| Formula | Symmetry | Method | net magnetization [μ_B/atom] | lab value |
|---|---|---|---|---|
| orthorhombic Na₂NiInF₇ | #74 | r2SCAN meta-GGA | 0.00 | saturation moment per atom = 0.00245 μB (spontaneous moment, extrapolated to 0 K, magnetisation) |
| monoclinic SrHf₃O₆F₂ | #13 | r²SCAN+rVV10 | 0.00 | - |
| tetragonal Lu₃YMg₂Cd₂ | #115 | r2SCAN meta-GGA | 0.00 | - |
| AgTi(PO4)2 | C2/m | r2SCAN meta-GGA | 0.00 | - |
| monoclinic Ni₂O(OH)₃ | #12 | r2SCAN meta-GGA | 0.00 | - |
| tetragonal Zr₆Rh₂Au | #140 | r2SCAN meta-GGA | 0.00 | - |
| tetragonal Ba₃As₂O | #99 | r²SCAN+rVV10 | 0.00 | - |
| orthorhombic Zr₃O | #36 | r2SCAN meta-GGA | 0.00 | - |
| Ca3NF3 | Pm-3m | r2SCAN meta-GGA | 0.00 | - |
| VReBr2Cl4 | Cm | r²SCAN+U | 0.50 | - |
| cubic thallium(I) hexafluorosilicate | - | GGA-PBE | 0.00 | - |
| monoclinic SnReCl₈ | #3 | r²SCAN+rVV10 | 0.00 | - |
| hexagonal UIrZn | #189 | r2SCAN meta-GGA | 0.83 | - |
| rhombohedral Tl₂Si(BO₃)₂ | #166 | r2SCAN meta-GGA | 0.00 | - |
| cubic KTl₂AlF₆ | #225 | r2SCAN meta-GGA | 0.00 | - |
| LaCu13 | Fm-3c | r²SCAN+rVV10 | 0.00 | - |
| rhombohedral Ra₄SrO₅ | #166 | HSE06 hybrid DFT | 0.00 | - |
| cubic thorium oxide (ThO₂) | #225 | r2SCAN meta-GGA | 0.00 | - |
| LiCoPdF6 | R3 | r2SCAN meta-GGA | 0.22 | - |
| orthorhombic Cs₂FeAlO₄ | #31 | GGA-PBE | 0.00 | - |
| tetragonal CeZrAs₄ | #99 | r2SCAN meta-GGA | 0.00 | - |
| Na2Pd2Sn | P-3m1 | r2SCAN meta-GGA | 0.00 | - |
| orthorhombic LiLu₃Mg₂Ga₃ | #38 | r2SCAN meta-GGA | 0.00 | - |
| monoclinic Sr₃Al₂P₄ | #15 | HSE06 hybrid DFT | 0.00 | - |